First-principles data

Rb2NaNbOF5 (I4mm), S substituting for F (4-fold site), 1 in 20 by r2SCAN → lattice constant a 6.247 Å, lattice constant c 8.566 Å, mean distance from the doped site to its 2 nearest neighbours 2.415 Å, change in volume per atom 4.097 %